First-principles data

compound	space group	system	theory	result
AuGeAs2	C2/m, No. 12	+0.75% biaxial strain in the (010) plane	GGA-PBEsol	atomic volume 20 Å^3/atom
BeZn3Te4	P-43m, No. 215	-0.75% biaxial strain in the (111) plane	SevenNet-l3i5 (machine-learned potential)	strain energy 0.984 meV atom⁻¹; mean in-plane stress (negative in compression) -0.761 GPa
VTi3C4	Cmmm, No. 65	-	LDA+SOC	density of electronic states g(E) within roughly 0.2 eV on either side of the Fermi level 0.329 states/eV per atom
NbNiCuAl	P-6m2, No. 187	-	GGA-PBEsol	ΔHf -0.3 eV atom⁻¹
As2GeO5	Cmc21, No. 36	-	r²SCAN	ΔHf -1.4 eV atom⁻¹
HfIn3N4	Pm-3m	+1.6% biaxial strain in the (110) plane	HSE	frequency of the lowest Γ-point optical mode (negative values denote imaginary frequencies) 67.83 cm⁻¹
Ga2AlB2N5	Imm2	at 6 GPa	HSE	computed lowest direct bandgap 4.221 eV
Rh6Cu3SnSi2	Immm, No. 71	-	HSE	computed E_gap 0.0 eV
RbBrF2	R-3m, No. 166	-	mBEEF	computed E_gap 3.6 eV
MgLi2SnTe4	I-4	-	GGA-PBEsol	ΔHf -0.6 eV atom⁻¹
anatase (TiO2)	-	+1.5% shear strain between [100] and [001]	r²SCAN	strain energy 0.405 meV atom⁻¹; σ_shear 0.759 GPa
Sr2SCl2	P-3m1, No. 164	-	vdW-DF3-opt2	direction-averaged hole mass mh (harmonic mean) 1.191 m_e